Compound, Space group, Functional, Result
Sc9In2Ga, #123, DFT-r2SCAN, Sc 3d partial density of states at the Fermi level per eV per Sc atom 0.68; In 5s partial density of states at the Fermi level per eV per In atom 0.003; In 5p partial density of states at the Fermi level per eV per In atom 0.15; Ga 4s partial density of states at the Fermi level per eV per Ga atom 0.003; Ga 4p partial density of states at the Fermi level per eV per Ga atom 0.16
Sr2PdCuP2, P-6m2, DFT-r2SCAN, CIE L* 67; color coordinate a* -8; b* 2; chroma (C*ab) 8
Ba3Pt4Zn7, #12, DFT-r2SCAN, g(EF) 0.40 per eV per atom
ZnCo2SbO6, #1, r²SCAN+U, Néel temperature TN 64 K; mean-field critical temperature 98 K; paramagnetic Curie–Weiss temperature -7.8 K; magnon bandwidth 29 meV; maximum magnon propagation speed 6.3 km s⁻¹; lowest magnon propagation speed 3.4 km s⁻¹
Ag7Te2S2, #12, DFT-r2SCAN, g(EF) 0.41 per eV per atom
Na3Ti2O2(PO4)2F, Fmm2, r²SCAN shifted to the HSE06 gap, RI at 589 nm (along a) 1.69; index of refraction for b-polarized light (589 nm) 1.80; index of refraction for c-polarized light (589 nm) 1.69
Rb2In4O7, #162, DFT-r2SCAN, electron effective mass mn* (density of states) 0.28 mₑ; NC (300 K) 3.7e+18 per cm³; CB1–CB2 separation 3.19 eV; mh* 3.4 mₑ; mdh* 10 mₑ; VB effective density of states at 300 K 8.5e+20 per cm³
stannous oxide (SnO), #29, r²SCAN+rVV10, mdh* 1.5 mₑ; VB effective density of states at 300 K 4.6e+19 per cm³; energy separation between the two highest valence bands 0.68 eV